r2SCAN run on cubic AgCu4Sm (F-43m) finished: formation enthalpy = -0.21 eV atom⁻¹
r2SCAN+rVV10, at 300 K with vibrations run on orthorhombic CuGeAsTe (Pca2_1) finished: phonon-corrected volume V at 300 K from the r2SCAN meta-GGA = 24.18 Å³ per atom
spin-polarised G0W0@HSE06 run on inverse spinel Ga2FeO4 (Imma), start: HSE06 finished: separation between the conduction band edge and the lowest unoccupied d level in G₀W₀ starting from HSE06 = 2.95 eV
AMSET without the carriers' screening of phonons (r2SCAN's bands fitted to HSE06's, with spin-orbit coupling) run on monoclinic Al2Ca3P4 (C2/c) finished: polar optical phonon (POP) fraction of intrinsic electron scattering at 600 K = 97 %, n-type power factor anisotropy at 600 K (AMSET, best-axis peak over worst-axis value at the same doping) = 2.5, maximum n-type power factor along the best axis at 600 K (AMSET) = 9.7 μW/(cm K²), electrical conductivity at an electron concentration of 10¹⁹ cm⁻³ and 600 K (AMSET) = 15 S/cm, electron mobility at n = 10¹⁹ cm⁻³ and 600 K (AMSET) = 9 cm² V⁻¹ s⁻¹
r2SCAN+U run on rhombohedral PbCo2H3P3O9 (R3m) finished: largest atom-resolved magnetic moment = 2.64 Bohr magnetons, saturation magnetisation μ_0M_s = 0.00 T, lowest energy among non-FM spin configurations, referenced to FM = -3 meV per magnetic atom
r2SCAN run on monoclinic VTi5C5 (C2/m) finished: shear modulus = 163 GPa, Young modulus = 397 GPa
r2SCAN, harmonic run on cubic PaN (protactinium nitride) (Fm-3m) finished: lowest Γ-point optical phonon frequency (r2SCAN, negative if imaginary) = 396 cm⁻¹, r2SCAN maximum zone-center phonon frequency without the nonanalytic correction = 396 cm⁻¹, lowest phonon frequency at cell-doubling wave vectors from r2SCAN (negative values denote imaginary modes) = 114 cm⁻¹, phonon ω_min (r2SCAN, negative if imaginary, else 0) = 0 cm⁻¹, highest phonon frequency calculated with r2SCAN = 449 cm⁻¹, average phonon frequency (r2SCAN) = 261 cm⁻¹
Boltzmann equation in r2SCAN+U run on triclinic Mn3Na2O7 (P-1) (remark: without scattering by spins) finished: κl,avg (300 K, phonon BTE, r2SCAN+U) = 7.90 W m-1 K-1, mean phonon thermal conductivity κph at 300 K and 20 nm grain size calculated using r2SCAN with a Hubbard U correction = 3.01 W m-1 K-1